Calculated properties

Crystal  Symmetry  Case  Method  Result
HfO6Sr2Zr  Amm2  -  PBEsol  calculated E_gap 3.5 eV
α-silicon nitride  -  -0.5% equibiaxial strain in (11-20)  PBEsol  lattice strain perpendicular to the (11-20) planes 0.343 %
HfO8Ta3  R-3  at 1.5 GPa  PBEsol  average DOS within approximately ±0.4 eV of the Fermi level 0.640 states/eV per atom
IrPt3Si4  Pm  -2.25% biaxial strain in the (001) plane, other dimensions held  MACE-MPA-0 (machine-learned potential)  E_strain 23.43 meV/atom; half-trace of the in-plane stress tensor (compression negative) -11.90 GPa